Compound  Symmetry  Functional  Result
Sc$_{2}$Ni$_{3}$Ru  #194  DFT-r2SCAN  resistivity times mean free path along worst axis 15.9 ×10⁻¹⁶ Ω m²; spin polarisation of current 19 %
Au3In2Bi  Cmcm  DFT-r2SCAN  resistivity times mean free path along worst axis 18.6 ×10⁻¹⁶ Ω m²